First-principles data

crystal  symmetry  case  lab value  functional  remark  result
L12 TiPt3  Pm-3m  silicon incorporated on the platinum sublattice, 1 in every 24 substituted  -  r2SCAN+SOC  doubtful  density of states within about 0.4 eV of the Fermi level 0.864 states/eV per atom
La5GaAl2  I4/mcm  neutral Ga vacancy, 32-atom cell  -  SOGGA  -  density of states within about 0.4 eV of the Fermi level 1.095 states/eV per atom
MgLa2Cu4Si3  P-4m2  calcium incorporated on the magnesium sublattice, 1 in every 4 substituted  -  DFT-LDA  -  density of states within about 0.4 eV of the Fermi level 0.435 states/eV per atom
Fe3O4  Cmcm  -  Fe3O4 (Fd-3m): ordered moment 4 μB (powder, for Fe, 298 K, A (tetrahedral) site, room temperature uncertain)  DFT-LDA  -  density of states within about 0.4 eV of the Fermi level 0.553 states/eV per atom; largest spin moment on one atom 3.723 μB
TaRu3Si2  P4/mmm  neutral Ta-on-Ru antisite (14-fold site), 24-atom cell  -  r²SCAN  -  density of states within about 0.4 eV of the Fermi level 0.536 states/eV per atom
ScCu4Al  F-43m  zinc incorporated on the aluminum sublattice, 1 in every 4 substituted  -  GGA-PBEsol  -  density of states within about 0.4 eV of the Fermi level 0.359 states/eV per atom
Ge3Si4C3  Cm  -  -  HSE  -  density of states within about 0.4 eV of the Fermi level 0.078 states/eV per atom
Sc3SiS2  Immm  neutral native sulfur interstitial, supercell of 30 atoms  -  r²SCAN  -  density of states within about 0.4 eV of the Fermi level 0.337 states/eV per atom
Sc5ZrIn4  P4/mmm  neutral indium on the zirconium site, supercell of 40 atoms  -  GGA-PBEsol  -  density of states within about 0.4 eV of the Fermi level 0.903 states/eV per atom
Ta3Ru2Al  P4/mmm  neutral vacancy on the aluminum sublattice, supercell of 24 atoms  -  HSEsol  -  density of states within about 0.4 eV of the Fermi level 0.417 states/eV per atom
Mg4Pd5Sn6  Cm  silver incorporated on the magnesium sublattice (site 3 of 4), 1 in every 12 substituted  -  HSE  -  density of states within about 0.4 eV of the Fermi level 0.333 states/eV per atom
Hf4Zr4C7N  Cm  neutral vacancy on the hafnium sublattice (site 3 of 4), supercell of 48 atoms  -  GGA-PBEsol  -  density of states within about 0.4 eV of the Fermi level 0.286 states/eV per atom
Ta3WMo8  P1  neutral vacancy on the tantalum sublattice (site 2 of 3), supercell of 24 atoms  -  GGA-PBEsol  -  density of states within about 0.4 eV of the Fermi level 0.677 states/eV per atom
Pd2Si  Fm-3m  arsenic incorporated on the silicon sublattice, 1 in every 8 substituted  -  r2SCAN+SOC  -  density of states within about 0.4 eV of the Fermi level 0.473 states/eV per atom
Ta11Ru  Immm  -  -  GGA-PBEsol  -  density of states within about 0.4 eV of the Fermi level 1.043 states/eV per atom; shear modulus (Hill average) 72.04 GPa; Young's modulus (Hill average) 194.6 GPa; Poisson's ratio (Hill average) 0.351; longitudinal speed of sound in a polycrystal 4.319 km/s; transverse speed of sound in a polycrystal 2.071 km/s
Pd12Se15Cl  Pm  -  -  HSE  -  density of states within about 0.4 eV of the Fermi level 0.373 states/eV per atom
VNi6Si  P4/mmm  -  -  r²SCAN  -  density of states within about 0.4 eV of the Fermi level 0.795 states/eV per atom
WP2  C2/m  -  -  HLE17  -  density of states within about 0.4 eV of the Fermi level 0.341 states/eV per atom
PbSnS2  P3m1  -  -  rVV10  -  density of states within about 0.4 eV of the Fermi level 0.046 states/eV per atom
Co2TiO4  Imma  Ta substituting for Ti, 1 in 4  -  GGA-PBEsol  not the ground state  density of states within about 0.4 eV of the Fermi level 0.651 states/eV per atom; spin polarisation near the Fermi level -68.47 %; net spin moment of the cell 22.95 μB; largest spin moment on one atom 2.455 μB
Ta  Im-3m  -  -  MS0  -  density of states within about 0.4 eV of the Fermi level 1.308 states/eV per atom
Sr2AuZn3  Fmmm  -  -  GGA-PBEsol  -  density of states within about 0.4 eV of the Fermi level 0.612 states/eV per atom
Hf6PdGa2  P-62m  neutral vacancy on the gallium sublattice, supercell of 27 atoms  -  HSE  -  density of states within about 0.4 eV of the Fermi level 0.642 states/eV per atom
Sc9ZrAl2  P4/mmm  gallium incorporated on the aluminum sublattice, 1 in every 4 substituted  -  r2SCAN+SOC  -  density of states within about 0.4 eV of the Fermi level 1.250 states/eV per atom
V4Ru3Co  P4/mmm  iron incorporated on the ruthenium sublattice (8-fold site), 1 in every 12 substituted  -  r²SCAN  -  density of states within about 0.4 eV of the Fermi level 0.976 states/eV per atom; spin polarisation near the Fermi level 45.02 %; net spin moment of the cell 16.75 μB; largest spin moment on one atom 2.213 μB
Hf2WTiTe8  C2/m  -  -  HSE  -  density of states within about 0.4 eV of the Fermi level 0.387 states/eV per atom
CrPt4Ni3  C2/m  gold incorporated on the nickel sublattice (next to 4 Ni and 8 Pt), 1 in every 12 substituted  -  r2SCAN+rVV10  -  density of states within about 0.4 eV of the Fermi level 0.885 states/eV per atom; spin polarisation near the Fermi level -21.99 %; net spin moment of the cell 24.36 μB; largest spin moment on one atom 2.859 μB
Mg2Ti3AlS8  R-3m  -  -  GGA-PBEsol  -  density of states within about 0.4 eV of the Fermi level 0.560 states/eV per atom; spin polarisation near the Fermi level 23.84 %; largest spin moment on one atom 0.385 μB
Mo2ZnO4  P-1  -  -  HSE  -  density of states within about 0.4 eV of the Fermi level 0.138 states/eV per atom
Ti4Pt3  R-3  neutral interstitial hydrogen atom, supercell of 28 atoms  -  optPBE-vdW  -  density of states within about 0.4 eV of the Fermi level 1.070 states/eV per atom
VTe2  P-6m2  antimony incorporated on the tellurium sublattice (site 1 of 4), 12.5% Sb-doped  -  rVV10  -  density of states within about 0.4 eV of the Fermi level 0.687 states/eV per atom; spin polarisation near the Fermi level -7.73 %; net spin moment of the cell 4.183 μB; largest spin moment on one atom 1.383 μB
TiNbSe  P4/nmm  tellurium incorporated on the selenium sublattice, 1 in every 8 substituted  -  rev-vdW-DF2  -  density of states within about 0.4 eV of the Fermi level 0.664 states/eV per atom